DFT (PBEsol) gives a Se-on-Te substitution (Se_Te) (6-fold site) in a sheet of ordered As₂S₁.₅Te₁.₅ (site fraction 1/6) a calculated maximum bandgap in the neighbourhood of the Fermi energy of 0.936 eV and a calculated E_LUMO − E_HOMO of 0.936 eV.
r2SCAN meta-GGA gives the (101) surface of Sc5IrNi4 (space group P4/mmm) (9.2 Å film) a surface formation energy of 2.0 J/m2.
vdW-DF-cx predicts that a slab model of the (001) surface of CrP₄ (roughly 11 angstroms thick) has a calculated E_gap of 0.0 eV.
DFT (PBEsol) gives a neutral C vacancy in TiMnGaC (space group P-6m2) (32-atom cell, from the pure elements) an E_form of 2.2 eV.
r2SCAN+SOC predicts that the neutral Sb vacancy (V_Sb) in Zr₂Sb (space group I4/mmm, No. 139) (30-atom supercell) has an average DOS within approximately ±0.4 eV of the Fermi level of 0.722 states/eV per atom.
r2SCAN meta-GGA gives the NbVO₄(001) surface (space group I4₁/a, No. 88) (d_slab = 10.1 Å) a CBM depth below vacuum of 4.5 eV.
r2SCAN meta-GGA gives the BiAu₂Sr₂(110) surface (space group Cmmm, No. 65) (d_slab = 4.5 Å) (remark: doubtful) a work function Φ of 3.2 eV.
DFT (PBEsol) gives Ni₅PtCo (space group R3m, No. 160) a formation energy from the elements of 0.1 eV per atom.
DFT-LDA predicts that Ge substituting for Ga (site 2 of 2) in In3Ga2AsSb4 (space group C2) (1 in 6) has a calculated E_LUMO − E_HOMO of 0.000 eV.
HSEsol predicts that the neutral Ca self-interstitial (Caᵢ) in Al₂PdPtCa (space group P4/nmm, No. 129) (30-atom supercell) has an average DOS within approximately ±0.4 eV of the Fermi level of 0.359 states/eV per atom.
DFT (PBEsol) gives the AlGaNAs(110) surface (space group P222₁, No. 17) (d_slab = 7.1 Å) a surface formation energy of 0.4 J/m2.
HSE06 hybrid DFT predicts that an Ag-on-Pd substitution (Ag_Pd) (site 1 of 2) in D022 Pd₃Nb (space group I4/mmm, No. 139) (site fraction 1/27) has an average DOS within approximately ±0.4 eV of the Fermi level of 0.363 states/eV per atom.